hydroxylated bixbyite Y2O3(111), with 3.1 bridging OH per nm², C atom (in CHO2; bonded to H and 2 O) of reacted HCOOH (split into CHO2 (on Y) and H (on O)), coverage 0.52 per nm² by r2SCAN on r2SCAN+rVV10 geometries (remark: other products may be lower; less sure, as electrons probably drifted into a level that the hole pulls down) => net Bader charge of the core-ionized carbon atom, core-hole charge included 0.46 e, change in adsorbate Bader electron population from the ground state to the core-hole state (overestimates electron transfer) 0.40